Calculated properties

crystal & system & functional & bond distance between In and Br [Å] & length of the In–O(aqua) bond [Å] \\
\hline
aqueous [InBr(H2O)5]²⁺ & octahedral, singlet & B3LYP-D4/C-PCM with no outer waters & 2.543 & 2.237 \\